{"compound": "rhombohedral Cs1 H6 K1 O6 Sn1", "space_group": "R3", "system": "+2% biaxial strain in the (0001) plane", "method": "GGA-PBE", "remark": "doubtful", "hole mass (harmonic mean over directions) [m_e]": 3.366}
{"compound": "monoclinic Ge1 Mg1 O2", "space_group": "C2/m", "system": "at 20 GPa", "method": "rev-vdW-DF2", "hole mass (harmonic mean over directions) [m_e]": 0.597}
{"compound": "rhombohedral Ga1 O6 Sc3", "space_group": "R3", "system": "+2% biaxial strain in the (0001) plane, other dimensions held", "method": "r²SCAN", "hole mass (harmonic mean over directions) [m_e]": 1.243, "energy relative to the unstrained cell [meV/atom]": 12.92, "mean in-plane stress, positive in tension [GPa]": 9.241}
{"compound": "cubic LaAlO3", "space_group": "Pm-3m", "system": "+1% biaxial strain in the (111) plane", "method": "r²SCAN", "remark": "doubtful", "hole mass (harmonic mean over directions) [m_e]": 0.926}
{"compound": "PbZnSe2", "space_group": "R3m", "method": "rev-vdW-DF2", "hole mass (harmonic mean over directions) [m_e]": 0.465}
{"compound": "trigonal S3 Se1 Sn2", "space_group": "P3m1", "system": "-0.5% biaxial strain in the (0001) plane", "method": "optB88-vdW", "hole mass (harmonic mean over directions) [m_e]": 0.689, "energy relative to the unstrained cell [meV/atom]": 0.488, "mean in-plane stress, positive in tension [GPa]": -0.643}
{"compound": "trigonal Cd1 S2 Zn1", "space_group": "P3m1", "system": "-2.4% biaxial strain in the (10-10) plane", "method": "mBJ", "hole mass (harmonic mean over directions) [m_e]": 0.831}
{"compound": "GeSi5N8", "space_group": "Pm", "system": "-1% uniaxial strain along [010]", "method": "r²SCAN", "hole mass (harmonic mean over directions) [m_e]": 1.124, "energy relative to the unstrained cell [meV/atom]": 1.683, "uniaxial stress, positive in tension [GPa]": -4.971}
{"compound": "tetragonal Cd1 Mg1 Se4 Zn2", "space_group": "P-42m", "system": "+0.8% biaxial strain in the (110) plane", "method": "PBE+D3(BJ)", "hole mass (harmonic mean over directions) [m_e]": 0.267}
{"compound": "orthorhombic Hf1 O4 Ti1", "space_group": "Cmmm", "system": "+1.6% biaxial strain in the (001) plane", "method": "GLLB-SC", "hole mass (harmonic mean over directions) [m_e]": 2.422}
{"compound": "monoclinic Ga1 N4 Sc2 Y1", "space_group": "Cm", "system": "at 8 GPa", "method": "GGA-PBE", "hole mass (harmonic mean over directions) [m_e]": 0.524}
{"compound": "orthorhombic Hf1 O8 Zr3", "space_group": "Pmmm", "method": "GGA-PBE", "hole mass (harmonic mean over directions) [m_e]": 2.056}